Computed values

Formula  Space group  Case  Theory  net spin moment [μ_B/atom]
Fe2Ge  I4/mmm  (100) surface plane, 7.6 Å film  PBEsol  1.53